| Compound | System | Functional | Remark | Result |
|---|---|---|---|---|
| amorphous SiO2 surface with an OH density of 4.1 nm⁻² | reaction C3H9Si* + H2O → C3H10OSi + H* at a full inhibitor layer of (dimethylamino)trimethylsilane (bound by SiMe3(NMe2) + H* → SiC3H9* + C2H7N; 2.8 per nm²), A = 1.45 nm² per cell | r2SCAN+rVV10 | one patch of a glass that a learned potential made; the slab has a lower form | qB(reacting Si, TS) from Bader charge analysis 3.03 e; qB(reacting H, TS) from Bader charge analysis 0.66 e |
| amorphous Si3N4 surface with 4.3 NH2 nm⁻² and 4.3 NH nm⁻² | reaction [C3H4F3S]* + MoO2Cl2 → Cl* + [C3H4F3S]MoO2Cl at a full inhibitor layer of CF3C2H4SH (bound by CF3C2H4SH + NH2* → C3H4SF3* + NH3; 3.4 per nm²), less one molecule per cell,, A = 1.16 nm² per cell | r2SCAN+rVV10 | an unconfirmed saddle; one patch of a glass that a learned potential made; the reference layer relaxed to a lower form; the slab has a lower form | qB(reacting Si, TS) from Bader charge analysis 3.06 e; qB(reacting S, TS) from Bader charge analysis -0.54 e; qB(reacting Mo, TS) from Bader charge analysis 2.46 e; qB(reacting Cl, TS) from Bader charge analysis -0.73 e |
| 4H-SiC(0001), with one H on each top Si atom | reaction Si-H* + BuSH → Si-SBu* + H2 (BuSH = butanethiol), 0.98 nm² cell | r2SCAN+rVV10 | on the hexagonally stacked one of this polytype's two terraces | qB(reacting Si, TS) from Bader charge analysis 2.72 e; qB(reacting S, TS) from Bader charge analysis -0.36 e |